Simulation summary

Task: estimate the r2SCAN result for Nd2Zr2O7 (Fd-3m) (remark: 4f levels left out).
Answer: calculated energy gap 4.10 eV

Q: What does HSE06 give for W7In8Se14S8 (R3, rhombohedral)?
A: The calculated energy gap is 1.03 eV.

Task: estimate the HSE06 result for Ba2Zn2As2O (P-4m2).
Answer: calculated energy gap 0.80 eV

Q: What does HSE06 give for Mn15FeV4N20 (P-4)?
A: The calculated energy gap is 0.00 eV.

Q: What does r2SCAN give for Hg2Hf2B3 (P-3m1, trigonal)?
A: The calculated energy gap is 0.00 eV.

Experimentally, LiGaO2 (Pna21) has a band gap of 5.2 eV.
Q: What does GW (G0W0@r2SCAN) give for alpha-lithium metagallate?
A: The calculated energy gap is 6.87 eV.

Q: What does r2SCAN+U give for lithium nickel vanadate (P2/c, monoclinic)?
A: The calculated energy gap is 3.01 eV.

Q: What does r2SCAN give for manganese aluminum (P-1, triclinic)?
A: The calculated energy gap is 0.00 eV.

Task: estimate the HSE06 result for GaSrNaTeO6 (I-4, tetragonal).
Answer: calculated energy gap 2.63 eV

Task: estimate the HSE06 result for Mg2GeTe4 (Fd-3m, cubic).
Answer: calculated energy gap 0.00 eV

Q: What does HSE06+D3 give for W3Se4S2 (Cmcm)?
A: The calculated energy gap is 1.11 eV.

Q: What does an optimally tuned hybrid with spin-orbit coupling give for pyrochlore Y2Hf2O7 (Fd-3m)?
A: The calculated energy gap is 5.53 eV.

Q: What does HSE06 give for Al2CS (Pna21, orthorhombic)?
A: The calculated energy gap is 3.65 eV.

Task: estimate the r2SCAN-L result for AlGaRu2Ge (I4mm, tetragonal).
Answer: calculated energy gap 0.00 eV

Measurements on Li2WO4 (R-3) find an optical gap of 4.1 eV (direct allowed Tauc fit, UV-Vis Kubelka-Munk Tauc plot).
Q: What does GW (G0W0@r2SCAN) give for Li2WO4 (R-3) (start: r²SCAN)?
A: The calculated energy gap is 8.12 eV.

Q: What does HSE06 give for LaAlBr6 (Pnna)?
A: The calculated energy gap is 4.92 eV.

When AlP (F-43m) is measured, the band gap is 2.45 eV (300 K).
Q: What does DD-RSH-CAM give for aluminum monophosphide (P6cc, hexagonal)?
A: The calculated energy gap is 3.14 eV.

Q: What does HSE06 give for ZnMgPN3 (Cc, monoclinic)?
A: The calculated energy gap is 4.69 eV.

Task: estimate the HSE06 result for Al3DyC3 (P63/mmc, hexagonal) (remark: 4f levels left out).
Answer: calculated energy gap 0.48 eV

Task: estimate the G0W0 with spin-orbit coupling result for MgLi2GeS4 (I-4, tetragonal).
Answer: calculated energy gap 4.99 eV

Q: What does r2SCAN give for Na9Ir8O24 (R-3)?
A: The calculated energy gap is 0.23 eV.

Task: estimate the HSE06 result for Be4ON2 (Fd-3m, cubic).
Answer: calculated energy gap 3.35 eV

Task: estimate the r2SCAN result for Al7Gd4Ca2Si3O23N (C2, monoclinic).
Answer: calculated energy gap 3.34 eV

Task: estimate the HSE06 result for Al3TlRbCs3S8 (C2, monoclinic).
Answer: calculated energy gap 3.11 eV